First-principles data

When AuGaAsCl (I212121) is calculated with MACE-MPA-0 (machine-learned potential), the formation energy from the elements is -0.35 eV/atom.